Pt7V [Fm-3m], at 8 GPa / r2SCAN (remark: doubtful) / magnetic moment per atom 0.22 Bohr magnetons per atom
Al3Co4GaHg4Rh4 [P-43m], at 6 GPa / r2SCAN / magnetic moment per atom 0.31 Bohr magnetons per atom
TiMn2Cd [P4/mmm] / PBEsol (remark: doubtful) / magnetic moment per atom 0.97 Bohr magnetons per atom
Pt [R-3m] / HSE06 / density of electronic states g(E) within roughly 0.2 eV on either side of the Fermi level 1.128 states/eV per atom / mean magnitude of the group velocity on the Fermi surface 5.751 10⁵ m/s
Au2Sb3 [P63/mmc] / HISS / calculated band gap 0.00 eV
AsCaPRb2Sr [Pm], +3% uniaxial strain along [100] / PBEsol / electron band mass 0.23 m0
hcp Fe [P63/mmc], +2% uniaxial strain along [1-100] / r2SCAN / average Poisson strain -0.433 %
USn [R-3m], +0.8% uniaxial strain along [0001] / WC / magnetic moment per atom 1.00 Bohr magnetons per atom
Hf2N [I41/amd], +1.6% uniaxial strain along [110] / PBEsol / density of electronic states g(E) within roughly 0.2 eV on either side of the Fermi level 0.423 states/eV per atom / strain-induced change in total energy 2.600 meV/atom / σ_uniaxial (tensile > 0) 3.485 GPa
ordered GaTe0.5Se0.5 [P-3m1], P-3m1 order with 17% unlike pairs / r²SCAN+D3(BJ) / hole eff. mass (directional harmonic avg.) 0.224 m0 / energy relative to the P63mc ordering 0.023 meV/atom
Rb3ReO4 [Imm2] / MACE-MPA-0+D3(BJ) (machine-learned potential) / volume 22.2 Å3/atom
Fe5GaMn2 [I4/mmm] / PBEsol / density of electronic states g(E) within roughly 0.2 eV on either side of the Fermi level 1.247 states/eV per atom / spin polarization near E_F 25.31 % / G_VRH 76.24 GPa / isotropic Young's modulus in the Voigt–Reuss–Hill (VRH) scheme 202.1 GPa / c11 338.5 GPa / c12 56.55 GPa
CrRh3 [Pm-3m], +2% biaxial strain in the (001) plane / mBEEF (remark: doubtful) / volume 13.6 Å3/atom
Cu4Nb3 [I4/mmm] / r2SCAN / volume 14.6 Å3/atom
As4Pt4Zr3 [I-42m] / r²SCAN+D3(BJ) / hole eff. mass (directional harmonic avg.) 0.284 m0
Rb2SnTe4Zn [I-42m], -0.5% uniaxial strain along [001] / GLLB-SC / calculated direct band gap 1.995 eV
half-Heusler GeNiTi [F-43m] / LDA / hole eff. mass (directional harmonic avg.) 0.884 m0 / G_VRH 96.27 GPa / isotropic Young's modulus in the Voigt–Reuss–Hill (VRH) scheme 244.2 GPa / c11 288.0 GPa / c12 119.3 GPa
Ni9Sb2Zn [P4/mmm] / PBEsol / magnetic moment per atom 0.03 Bohr magnetons per atom
O7Si2Ti2 [C2/m], +2.25% uniaxial strain along [010], other dimensions held / PBEsol / density of electronic states g(E) within roughly 0.4 eV on either side of the Fermi level 0.478 states/eV per atom / spin polarization near E_F 79.26 % / largest atomic spin magnetic moment 0.690 μ_B / strain-induced change in total energy 3.502 meV/atom / σ_uniaxial (tensile > 0) 4.192 GPa
InBN2 [R3m] / AM05 / hole eff. mass (directional harmonic avg.) 0.355 m0
ilmenite-type NiO3Ti, at 12 GPa / r²SCANh / calculated band gap 3.35 eV
Fe2GeNi9 [P4/mmm] / WC / density of electronic states g(E) within roughly 0.4 eV on either side of the Fermi level 0.844 states/eV per atom / spin polarization near E_F -42.17 % / largest atomic spin magnetic moment 2.879 μ_B
Co5Ni4Ta2W [Pmm2] / r2SCAN / density of electronic states g(E) within roughly 0.4 eV on either side of the Fermi level 0.570 states/eV per atom
CrRu6Sn [P4/mmm] / PBEsol+DMFT / largest long-lived d-shell local moment in the paramagnetic state 0.324 μ_B / max. instantaneous d moment 2.045 μ_B / quasi-particle mass in units of the bare band mass 1.270